DFT results

MgTa6C3S6 in C2/m
functional: r²SCAN
heat of formation: -1.13 eV atom⁻¹